[r2SCAN + SOC] Sr4RhNbO8 (space group Cmmm, no. 65): intrinsic Seebeck coefficient at 900 K with DOS scattering = -990 μV K⁻¹
[DFT-r2SCAN] Sr3MgOs2O9 (space group P-3m1, no. 164): electric field gradient Vzz at Os = -0.70 ×10²¹ V/m², osmium electric field gradient (EFG) asymmetry parameter = 0.00
[DFT-r2SCAN] RaIrF6 (space group R-3, no. 148): Ir spin moment magnitude (with SOC) = 0.03 Bohr magnetons, total spin mag. moment incl. SO coupling = 0.05 μB per formula unit
[r2SCAN + SOC] Sc4In2O9 (space group P-3c1), holes: peak relaxation-time-normalized power factor at 300 K = 18 ×10¹⁰ W/(m K² s), peak relaxation-time-normalized power factor at 600 K = 26 ×10¹⁰ W/(m K² s), peak relaxation-time-normalized power factor at 900 K = 28 ×10¹⁰ W/(m K² s)
[DFT-HSE06] Ba3Cu2RuO9 (space group P-3m1, no. 164): calculated band gap = 0.64 eV
[r2SCAN+rVV10 with HSE06 band edges] single-layer lead iodide on a nickel disilicide (110) electrode (remark: this method failed a lab check: a barrier's change between two contacts, against spectra): ΦBn = 0.179 eV
[r2SCAN with HSE06 band edges] Ti2O(PO4)2 (space group P-1, no. 2), niobium at the titanium position (Nb_Ti), 2i site at (0.28, 0.77, 0.15) (remark: further charges may be stable): trap depth Ec − Et (1+/0) = 0.75 eV
[r2SCAN + SOC] Pt2CoAl (space group I4/mmm, no. 139): MAE per unit volume = -2.82 MJ/m³, MCA energy = -0.97 meV per magnetic atom
[r2SCAN + SOC] Y2WO6 (space group P212121), holes (remark: The holes are so heavy that they may hop rather than move in bands, which the calculation assumes): thermopower at 900 K for a doping level of 1e+18 cm⁻³ = 818 μV K⁻¹, thermopower at 900 K for a doping level of 1e+19 cm⁻³ = 620 μV K⁻¹, thermopower at 900 K for a doping level of 1e+20 cm⁻³ = 422 μV K⁻¹, thermopower at 900 K for a doping level of 1e+21 cm⁻³ = 227 μV K⁻¹
[r2SCAN with HSE06 band edges] CuNb13O33 (space group C2/m, no. 12), copper-on-niobium antisite defect (Cu_Nb), Wyckoff position 4i (0.14, 0, 0.97), at the chemical potential limit that most favours the defect (remark: further charges may be stable; By its imaginary polar vibration the perfect crystal would distort at 0 K, and these numbers are for the undistorted form): defect formation energy at the valence band maximum (q = -2) = 4.74 eV, defect formation energy at the valence band maximum (q = -3) = 4.91 eV, defect formation energy at the valence band maximum (q = -4) = 6.84 eV
[DFT-r2SCAN] CdZr4(PO4)6 (space group R-3), at 300 K: lattice contribution to the thermal conductivity = 1.5 W/m·K, isotope-pure lattice thermal conductivity (LTC) = 1.5 W/m·K, heat-capacity-weighted anharmonic phonon linewidth as a percentage of frequency = 3.2
[DFT-r2SCAN] VWIrPt (space group Pmmm): tungsten electric field gradient (EFG) asymmetry parameter = 0.29